Q: What does HISS give for K2PtSeS (C2/c, monoclinic) (remark: doubtful: it includes the strain energy of another functional's geometry)?
A: The energy of mixing from K2PtSe2 and K2PtS2 in the Immm structure is 8.066 meV/atom.